formula & symmetry & functional & energy of mixing from In2AlGaSe4 and In2AlGaTe4 in the Cm structure [meV/atom] \\
\hline
In2AlGaTe3Se & Cm & r2SCAN & -0.290 \\